First-principles data

Ba2BN2Br [R-3m] by r2SCAN -> theoretical lowest direct band-gap energy E_dir 3.298 eV
Ni₂TiLaGe₂ [P3̄m1, no. 164] by MACE-MPA-0 (machine-learned potential) -> elastic constant C44 52.53 GPa, νH 0.288, polycrystalline longitudinal sound velocity 5.090 km/s, polycrystalline transverse sound velocity 2.776 km/s, Debye characteristic temperature from elastic data 354.2 K
SnInMg₂Sr [Fmm2, no. 42] by HSE06 -> electronic DOS in a window of about ±0.4 eV centered on the Fermi energy 0.232 states/eV per atom
Zn₂MgS₃ [P6₃mc, no. 186] by TM -> theoretical electronic band gap 2.54 eV